First-principles data

Task: estimate the rigid-ion Morse (force field) result for SnGeO4 [Pnc2].
Answer: ΔH$_{mix}$ relative to SnO$_{2}$ (Pbcn) and GeO$_{2}$ (Pbcn) 21.99 meV/atom

Q: What does revPBE give for the (11$\bar{2}$0) surface plane of CuPt-ordered GaAlAs$_{2}$ [R3m] (film 8.0 angstroms in thickness)?
A: The calculated bandgap is 1.1 eV.

Task: estimate the r2SCAN result for MoSi7C8 [R3m].
Answer: average DOS within approximately ±0.4 eV of the Fermi level 0.114 states/eV per atom

Task: estimate the r2SCAN result for the (100) surface of SnGe [Pmna] (8.6 Å film, hydrogen-capped).
Answer: calculated bandgap 0.8 eV

Task: estimate the PBEsol result for the (11-20) surface of HfZrCN [R3m] (9.7 Å film).
Answer: γ$_{surf}$ 3.4 J/m2

Task: estimate the HSEsol result for the (11-20) surface of HgZnTe2 [R3m] (4.4 Å film).
Answer: calculated bandgap 2.4 eV

Q: What does LDA give for the (1 1 0) surface plane of CsCl-type cobalt aluminide (film 3.9 angstroms in thickness)?
A: The γ$_{surf}$ is 2.7 J/m2.

Task: estimate the PBEsol result for tetragonal Zn$_{2}$SiGeAs$_{4}$ [I$\bar{4}$].
Answer: transverse wave speed c$_{T}$ in a polycrystalline solid 2.890 km/s, Debye temperature derived from elastic moduli 342.0 K and ΔH$_{mix}$ relative to ZnGeAs$_{2}$ (I$\bar{4}$2d) and ZnSiAs$_{2}$ (I$\bar{4}$2d) 0.242 meV/atom